Computed values

DFT-r2SCAN run on Mo2SbS2 (space group P2_1/m) finished: weighted surface energy of the Wulff shape = 0.66 J/m2, surface area fraction of the dominant form on the equilibrium crystal shape = 49 %, Wulff shape flatness = 1.87, elongation of the Wulff shape = 1.2, sphericity of the Wulff shape = 0.80, formation energy of a 5 nm nanoparticle = -0.488 eV per atom
DFT-r2SCAN run on Ba3LaRhO6 (space group R-3c) finished: weighted surface energy of the Wulff shape = 0.90 J/m2, surface area fraction of the dominant form on the equilibrium crystal shape = 49 %, Wulff shape flatness = 1, elongation of the Wulff shape = 1.7, sphericity of the Wulff shape = 0.91, formation energy of a 5 nm nanoparticle = -2.560 eV per atom